{"compound": "Sn3ZnO4", "space_group": "Pmm2, no. 25", "system": "+2% equibiaxial strain in (001)", "method": "PBE+D3(BJ)", "longest distance from O to its first shell of neighbours [Å]": 2.277, "strain normal to the (001) plane [%]": -1.260}
{"compound": "cubic ZrO2", "experiment": "ZrO2 (monoclinic, P21/c): highest zone-centre phonon = 757 cm⁻¹ (highest Raman-active mode, Raman spectroscopy)", "method": "PBEsol", "remark": "without LO-TO splitting", "highest zone-center phonon frequency [cm-1]": 566}
{"compound": "Ta2W3CN4", "space_group": "P-6m2", "method": "PBEsol", "bulk modulus [GPa]": 374}
{"compound": "AgCu3O2", "space_group": "R-3m, no. 166", "method": "PBE+D3(BJ)", "calculated smallest direct gap [eV]": 0.832}
{"compound": "Na2MnGeS4", "space_group": "I-42m, no. 121", "system": "-3.6% equibiaxial strain in (110)", "method": "PBEsol", "strain normal to the (110) plane [%]": 2.962}
{"compound": "Sr3V7B2", "space_group": "P63/mmc", "method": "PBE", "formation energy [eV/atom]": 0.49}
{"compound": "PtCo3Si4", "space_group": "R3", "method": "PBEsol", "density [g/cm³]": 8.791, "mean distance to the nearest neighbour [Å]": 2.340, "lattice constant a [Å]": 6.343, "lattice constant c [Å]": 7.876, "mean distance from the Pt site to its 13 nearest neighbours [Å]": 2.609}
{"compound": "Ge3Si5", "space_group": "Pm", "method": "HSE06", "remark": "doubtful: the step to a band edge, which was taken from another method's bands, may not hold here", "calculated smallest direct gap [eV]": 0.845}
{"compound": "CoNi2Si6", "space_group": "Immm, no. 71", "system": "+0.75% equibiaxial strain in (001)", "method": "PBEsol", "density of states within about 0.2 eV of the Fermi level [states/eV per atom]": 0.152, "energy relative to the unstrained cell [meV/atom]": 1.431, "mean in-plane stress, positive in tension [GPa]": 2.511}
{"compound": "ZnHg3Se4", "space_group": "P-43m, no. 215", "method": "PBE", "density [g/cm³]": 7.073, "mean distance to the nearest neighbour [Å]": 2.584, "lattice constant a [Å]": 6.134, "mean distance from the Hg site to its 4 nearest neighbours [Å]": 2.709}
{"compound": "MgZnO2", "space_group": "P-4m2, no. 115", "system": "-0.5% equibiaxial strain in (001)", "method": "PBE", "strain normal to the (001) plane [%]": 0.755}
{"compound": "SnTe", "space_group": "Pnma", "method": "LDA", "density of states within about 0.2 eV of the Fermi level [states/eV per atom]": 0.025}
{"compound": "CuCl", "space_group": "P4/nmm, no. 129", "method": "MACE-MPA-0 (machine-learned potential)", "energy relative to the rocksalt structure [meV/atom]": -156.3}
{"compound": "Fe6Co5Ni", "space_group": "Cmmm, no. 65", "system": "-1% equibiaxial strain in (001)", "method": "EAM (force field)", "energy relative to the unstrained cell [meV/atom]": 0.804, "mean in-plane stress, positive in tension [GPa]": -1.109}
{"compound": "GaS", "system": "sheet", "method": "PBE", "remark": "without LO-TO splitting", "highest zone-center phonon frequency [cm-1]": 358}
{"compound": "WMoS4", "space_group": "Pm, no. 6", "system": "+2.25% equibiaxial strain in (001)", "method": "rev-vdW-DF2", "mean electron effective mass [m_e]": 0.56}
{"compound": "VBr2", "space_group": "P-3m1, no. 164", "system": "at the lattice parameters of VI2", "method": "r²SCANh", "largest spin moment on one atom [μB]": 2.706}
{"compound": "TiGeSi2O8", "space_group": "Imm2, no. 44", "method": "r2SCAN", "calculated band gap [eV]": 2.27}
{"compound": "Ru3SiGe4", "space_group": "P3m1, no. 156", "system": "under biaxial strain of -2.25% in the (0001) plane, other dimensions fixed", "method": "PBEsol", "calculated band gap [eV]": 0.00}
{"compound": "WReS2Se2", "space_group": "P3m1, no. 156", "method": "LDA", "remark": "doubtful: it includes the strain energy of another functional's geometry", "formation energy [eV/atom]": -0.61}
{"compound": "hexagonal diamond Si", "system": "under uniaxial strain of +2.4% in the [0001] direction", "method": "modified Tersoff (force field)", "energy relative to the unstrained cell [meV/atom]": 6.699, "uniaxial stress, positive in tension [GPa]": 4.437}
{"compound": "Mn2AuIn", "space_group": "P4/mmm, no. 123", "method": "LDA", "density of states within about 0.4 eV of the Fermi level [states/eV per atom]": 0.635, "largest spin moment on one atom [μB]": 3.310}
{"compound": "AlB3N4", "space_group": "C2/m, no. 12", "system": "under an applied pressure of 6 GPa", "method": "PBE+D3(BJ)", "volume [Å³/atom]": 8.6}
{"compound": "Ga2TeSe", "system": "sheet, in-plane εxx = εyy = +1%", "method": "PBEsol", "remark": "doubtful", "electron affinity [eV]": 4.30}
{"compound": "SiGe7", "space_group": "Amm2, no. 38", "system": "under uniaxial strain of +2% in the [010] direction", "method": "r2SCAN", "volume [Å³/atom]": 22.8}
{"compound": "Al3As2Sb", "space_group": "P3m1", "system": "-0.5% biaxial strain in the (0001) plane", "method": "PBEsol", "hole mass (harmonic mean over directions) [m_e]": 0.270, "energy relative to the unstrained cell [meV/atom]": 0.584, "mean in-plane stress, positive in tension [GPa]": -0.716}
{"compound": "AlBN2", "space_group": "P3m1", "method": "r²SCANh", "calculated smallest direct gap [eV]": 6.236}
{"compound": "Nb2WMoS8", "space_group": "Pmm2, no. 25", "method": "r²SCAN+D3(BJ)", "volume [Å³/atom]": 18.7}
{"compound": "CdPbP2", "space_group": "R3m", "method": "PBEsol", "density of states within about 0.2 eV of the Fermi level [states/eV per atom]": 0.196, "mean Fermi velocity [10⁵ m/s]": 3.996}
{"compound": "Ga4AsSb3", "space_group": "Amm2, no. 38", "system": "42% unlike-species pairs, Amm2 ordering", "method": "r2SCAN", "formation energy [eV/atom]": -0.26}
{"compound": "ZrNiSi2", "space_group": "Pmn21, no. 31", "method": "AM05", "volume [Å³/atom]": 14.0}
{"compound": "VNbC2", "space_group": "P-6m2, no. 187", "method": "PBE", "volume [Å³/atom]": 10.3}